DFT-r2SCAN predicts that GaMn3V4 (Pmmm) (remark: metallic, and in good metals electrons carry most of the heat) has a bulk over shear modulus of 1.23, a longitudinal sound speed of 5.51 km/s, a transverse sound speed of 3.44 km/s, a mean sound speed of 3.79 km/s, a Debye temperature of 471 K and a minimum lattice thermal conductivity of 1.2 W/(m K).